First-principles data

We ran r²SCAN on the (311) facet of cubic aluminum titanium nitride (AlTi$_{7}$N$_{8}$) (Fm$\bar{3}$m) (terminated by AlTi$_{3}$ over 4 N and, on the other side, terminated by 4 N over 4 Ti) and found that its averaged surface energy E$_{surf}$ is 2.55 J m⁻² and its directionally averaged mean tensile surface stress f is 0.2 N/m.
We ran r²SCAN on the tetragonal intermetallic Dy$_{2}$Pd$_{2}$In(110) surface (P4/mbm) (terminated by a half layer of Dy over 2 In and, on the other side, terminated by a half layer of Dy over Pd) and found that its averaged surface energy E$_{surf}$ is 1.36 J m⁻² and its directionally averaged mean tensile surface stress f is 1.1 N/m.
When the (100) facet of tetragonal magnesium chromium iridium boride (Mg$_{2}$CrIr$_{5}$B$_{2}$) (P4/mbm) (terminated by B over Ir and, on the other side, terminated by Mg over Ir) is calculated with r²SCAN, the averaged surface energy E$_{surf}$ is 2.36 J m⁻² and the directionally averaged mean tensile surface stress f is 0.8 N/m.
When the (310) surface of RbMg4Mn6O15 (Im-3m) (ending in O over 2 Mg (out of Mg2Mn2O2), O, Mn (out of Mn2O2) and 2 O and, on the other side, ending in MnO2 (out of Mn2O2) over Mn2O2 (out of Mg2Mn2O2) and Mn2O2) is calculated with r²SCAN, the averaged surface energy E$_{surf}$ is 1.17 J m⁻² and the directionally averaged mean tensile surface stress f is 1.7 N/m.
When a (110) slab of tetragonal DyFe4Al8 (No. 139) (outermost layer 2 Fe, subsurface 2 Al and, on the other side, outermost layer 2 Al, subsurface 2 Al and DyFe2) is calculated with r²SCAN, the averaged surface energy E$_{surf}$ is 1.99 J m⁻² and the directionally averaged mean tensile surface stress f is 0.8 N/m.
We ran r²SCAN on the cubic intermetallic Nd$_{4}$MgIr(100) surface (F$\bar{4}$3m) (terminated by 2 Ir over 2 Nd and, on the other side, terminated by 2 Mg over Nd) and found that its averaged surface energy E$_{surf}$ is 1.02 J m⁻² and its directionally averaged mean tensile surface stress f is 0.4 N/m.
We ran r2SCAN+rVV10 on the cubic ordered CdTe$_{0.75}$Se$_{0.25}$(100) surface (P$\bar{4}$3m) (terminated by a half layer of Cd over TeSe and, on the other side, terminated by a half layer of Cd over 2 Te) and found that its averaged surface energy E$_{surf}$ is 0.46 J m⁻² and its directionally averaged mean tensile surface stress f is 0.1 N/m.
When the orthorhombic Ag$_{3}$NbSe$_{2}$S$_{2}$(111) surface (Cmm2) (terminated by AgSe (out of Ag$_{2}$Se) over AgNbSeS and, on the other side, terminated by Ag (out of Ag$_{2}$Se) over S) is calculated with r2SCAN+rVV10, the averaged surface energy E$_{surf}$ is 0.53 J m⁻², the depth of empty surface states below the conduction band minimum is 0.22 eV and the directionally averaged mean tensile surface stress f is 0.2 N/m.
When the (10-10) surface of Hg (P6/mmm) (ending in Hg over Hg) is calculated with r²SCAN, the averaged surface energy E$_{surf}$ is 0.25 J m⁻² and the directionally averaged mean tensile surface stress f is 0.0 N/m.
When the (11-20) surface of Nb3Se4 (P63/m) (ending in Se over Nb and, on the other side, ending in Se over Nb and NbSe) is calculated with r²SCAN, the averaged surface energy E$_{surf}$ is 0.73 J m⁻² and the directionally averaged mean tensile surface stress f is 0.7 N/m.
We ran r²SCAN on the (111) surface of Mg3Mn2Al18 (Fd-3m) (ending in Mg over 3 Al and, on the other side, ending in 3 Al over 3 Al and 6 Al) and found that its averaged surface energy E$_{surf}$ is 0.94 J m⁻² and its directionally averaged mean tensile surface stress f is 2.2 N/m.
When the triclinic BaSrLaBiO$_{6}$(001) surface (P$\bar{1}$) (terminated by O over O and LaBi and, on the other side, terminated by O over BaSr, O and 2 O) is calculated with r²SCAN, the averaged surface energy E$_{surf}$ is 0.91 J m⁻², the E$_{SS}$ − E$_{V}$ (filled surface states) is 0.35 eV, the depth of empty surface states below the conduction band minimum is 0.86 eV and the directionally averaged mean tensile surface stress f is 0.5 N/m.
We ran r²SCAN on the cubic intermetallic Ti$_{2}$Ni(110) surface (Fd$\bar{3}$m) (terminated by Ti$_{2}$Ni$_{0.5}$ (out of Ti$_{2}$Ni) over Ti and, on the other side, terminated by 0.5 Ni (out of Ti$_{2}$Ni) over Ti$_{3}$Ni$_{2}$) and found that its averaged surface energy E$_{surf}$ is 2.26 J m⁻² and its directionally averaged mean tensile surface stress f is 2.0 N/m.
When the (0001) facet of trigonal titanium niobium carbide (TiNbC) (P3m1) (terminated by Ti over C and, on the other side, terminated by Nb over C) is calculated with r²SCAN, the averaged surface energy E$_{surf}$ is 2.07 J m⁻² and the directionally averaged mean tensile surface stress f is 0.8 N/m.
We ran r²SCAN on the monoclinic CaCrOTe$_{2}$(001) surface (C2/m) (terminated by a half layer of Te over Ca and, on the other side, terminated by a half layer of Te over Te and Cr) and found that its averaged surface energy E$_{surf}$ is 0.35 J m⁻² and its directionally averaged mean tensile surface stress f is 0.6 N/m.
When the orthorhombic intermetallic Ba$_{2}$PdPtIn$_{4}$(001) surface (Amm2) (terminated by a half layer of Ba over 2 In and Pd and, on the other side, terminated by a half layer of Ba over Ba, 2 In and Pt) is calculated with r²SCAN, the averaged surface energy E$_{surf}$ is 0.67 J m⁻² and the directionally averaged mean tensile surface stress f is 0.4 N/m.
When the (100) surface of half-Heusler TiPtGe (F-43m) (ending in Pt over TiGe and, on the other side, ending in TiGe over Pt) is calculated with r²SCAN, the averaged surface energy E$_{surf}$ is 2.27 J m⁻² and the directionally averaged mean tensile surface stress f is 2.3 N/m.
We ran r2SCAN+rVV10 on the (103) facet of tetragonal strontium antimonide (Sr$_{2}$Sb) (I4/mmm) (terminated by Sr over Sr and Sb and, on the other side, terminated by Sr over Sb) and found that its averaged surface energy E$_{surf}$ is 0.71 J m⁻² and its directionally averaged mean tensile surface stress f is 0.6 N/m.
When the rhombohedral intermetallic CaAu$_{3}$Al$_{7}$(11$\bar{2}$3) surface (R$\bar{3}$c) (terminated by Al over Ca and, on the other side, terminated by Al over 2 Al) is calculated with r²SCAN, the averaged surface energy E$_{surf}$ is 1.22 J m⁻² and the directionally averaged mean tensile surface stress f is 0.8 N/m.
When the tetragonal AgCuCdSiS$_{4}$(001) surface (I$\bar{4}$) (terminated by Ag (out of AgCu) over 2 S and, on the other side, terminated by Cu (out of AgCu) over 2 S) is calculated with r²SCAN, the averaged surface energy E$_{surf}$ is 0.35 J m⁻² and the directionally averaged mean tensile surface stress f is 0.1 N/m.
We ran r²SCAN on the monoclinic Cu$_{2}$InSeS$_{2}$(110) surface (Cc) (terminated by a half layer of S over Cu and S and, on the other side, terminated by a half layer of S over CuSe) and found that its averaged surface energy E$_{surf}$ is 0.55 J m⁻² and its directionally averaged mean tensile surface stress f is -0.1 N/m.
When the (110) surface of Pd16S7 (I-43m) (ending in Pd over 2 Pd and, on the other side, ending in Pd4S3 over Pd) is calculated with r²SCAN, the averaged surface energy E$_{surf}$ is 1.13 J m⁻² and the directionally averaged mean tensile surface stress f is 0.8 N/m.
When the monoclinic Cu$_{2}$Ga$_{2}$TeSe$_{3}$(11$\bar{1}$) surface (C2) (terminated by CuGaTeSe over Cu and, on the other side, terminated by GaSe$_{2}$ over Cu) is calculated with r²SCAN, the averaged surface energy E$_{surf}$ is 0.39 J m⁻² and the directionally averaged mean tensile surface stress f is 0.5 N/m.
When the (001) surface of La2Au5Al8Si2 (Cmmm) (ending in Au3Al4Si2 over La2Au2Al4 and, on the other side, ending in La2Au2Al4 over Au3Al4Si2) is calculated with r²SCAN, the averaged surface energy E$_{surf}$ is 1.40 J m⁻² and the directionally averaged mean tensile surface stress f is 1.0 N/m.
We ran r2SCAN+U on the (001) facet of monoclinic magnesium nickel oxide (Mg$_{2}$Ni$_{3}$O$_{8}$) (C2/m) (terminated by O over O and 2 Ni and, on the other side, terminated by Mg over 2 O) and found that its averaged surface energy E$_{surf}$ is 1.61 J m⁻², its E$_{SS}$ − E$_{V}$ (filled surface states) is 0.48 eV, its depth of empty surface states below the conduction band minimum is 0.24 eV and its directionally averaged mean tensile surface stress f is -0.5 N/m.
We ran r²SCAN on the tetragonal intermetallic Sr$_{2}$MgPt$_{4}$Sn$_{3}$(101) surface (P$\bar{4}$m2) (terminated by a half layer of Sr over PtSn and, on the other side, terminated by a half layer of Sr over MgPt) and found that its averaged surface energy E$_{surf}$ is 0.93 J m⁻² and its directionally averaged mean tensile surface stress f is 1.3 N/m.
We ran r²SCAN on the (101) facet of tetragonal yttrium nickel silicide (YNi$_{6}$Si$_{6}$) (P$\bar{4}$b2) (terminated by a half layer of Y over Ni$_{3}$Si$_{3}$ and, on the other side, terminated by a half layer of Y over NiSi$_{2}$) and found that its averaged surface energy E$_{surf}$ is 1.89 J m⁻² and its directionally averaged mean tensile surface stress f is 0.8 N/m.
When the (312) surface of Cu2MgIn2S5 (Cm) (ending in Cu2MgIn2S5 over Cu2MgIn2S5) is calculated with r²SCAN, the averaged surface energy E$_{surf}$ is 0.56 J m⁻² and the directionally averaged mean tensile surface stress f is 0.1 N/m.
When the (101) facet of monoclinic magnesium zinc oxide (MgZn$_{2}$O$_{3}$) (Cc) (terminated by MgZn$_{2}$O$_{3}$ over MgZn$_{2}$O$_{3}$) is calculated with r²SCAN, the averaged surface energy E$_{surf}$ is 1.28 J m⁻² and the directionally averaged mean tensile surface stress f is -0.8 N/m.
When the (001) facet of monoclinic strontium copper rhodium oxide (Sr$_{3}$CuRhO$_{6}$) (C2/c) (terminated by Sr over O and, on the other side, terminated by O over SrCu) is calculated with r²SCAN, the averaged surface energy E$_{surf}$ is 1.25 J m⁻² and the directionally averaged mean tensile surface stress f is 0.3 N/m.
We ran r2SCAN+U on the (311) facet of cubic titanium vanadium oxide (TiV$_{2}$O$_{4}$) (Fd$\bar{3}$m) (terminated by a half layer of V over 4 O) and found that its averaged surface energy E$_{surf}$ is 1.61 J m⁻², its E$_{SS}$ − E$_{V}$ (filled surface states) is 0.17 eV, its depth of empty surface states below the conduction band minimum is 0.77 eV and its directionally averaged mean tensile surface stress f is 0.2 N/m.
We ran r²SCAN on the (001) facet of monoclinic silver chromium fluoride (Ag$_{3}$CrF$_{7}$) (Cm) (terminated by F over 2 Ag and, on the other side, terminated by 2 F over F) and found that its averaged surface energy E$_{surf}$ is 0.38 J m⁻² and its directionally averaged mean tensile surface stress f is 0.6 N/m.